{"compound": "rutile titania", "space_group": "P4₂/mnm, no. 136", "method": "HSE", "ΔEf [eV per atom]": -3.18, "experiment": "formation enthalpy = -945 kJ/mol (rutile, 298 K)"}
{"compound": "Mn3Ge2O10", "space_group": "Cm", "method": "r²SCAN", "ΔEf [eV per atom]": -1.88}
{"compound": "triclinic Ca₇La₁₆BeSn₈O₄₈", "space_group": "P1, no. 1", "method": "HSE", "ΔEf [eV per atom]": -2.88}
{"compound": "monoclinic cobalt(II) pyrovanadate", "space_group": "P2₁/c, no. 14", "method": "r²SCAN", "ΔEf [eV per atom]": -2.08}
{"compound": "triclinic Rb₄MgO₃", "space_group": "P-1, no. 2", "method": "r2SCAN+rVV10", "ΔEf [eV per atom]": -1.56}
{"compound": "trigonal Y₃Mg₅₀Zr", "space_group": "P3m1, no. 156", "method": "r²SCAN", "ΔEf [eV per atom]": 0.01}
{"compound": "ZnB6N6", "space_group": "Cm", "method": "r²SCAN", "ΔEf [eV per atom]": -1.20}
{"compound": "monoclinic Sr₅Hf₂N₆", "space_group": "C2/m, no. 12", "method": "r²SCAN", "ΔEf [eV per atom]": -0.97}
{"compound": "monoclinic Cs₂HgSnS₄", "space_group": "P2₁/c, no. 14", "method": "r2SCAN+rVV10", "ΔEf [eV per atom]": -0.90}
{"compound": "hexagonal WFe₂Be₃", "space_group": "P6/mmm, no. 191", "method": "GGA-PBEsol", "ΔEf [eV per atom]": -0.05}
{"compound": "monoclinic Tl₅GeS₄", "space_group": "C2/m, no. 12", "method": "vdW-DF3-opt2", "ΔEf [eV per atom]": -0.29}
{"compound": "orthorhombic Rb₂Ag₂Cu₂TiWS₈", "space_group": "Pma2, no. 28", "method": "r²SCAN", "ΔEf [eV per atom]": -0.83}